First-principles data

Crystal, Space group, System, Functional, Remark, net spin moment [μB per atom]
CrAu2, I4/mmm, -, MN15-L, -, 0.0
MnPdPtO6, #162, -, rMGGAC, not the ground state, 0.3
NiBiF5, #15, spins up-up-down-down, LDA+U, -, 0.0
Cr3Se4, P-1, -, HISS, -, 0.0